r2SCAN gives CuHf4Zn3(110) surface [P4/mmm] (t_film = 6.8 Å) (remark: doubtful) a density of states within about 0.2 eV of the Fermi level of 0.973 states/eV per atom.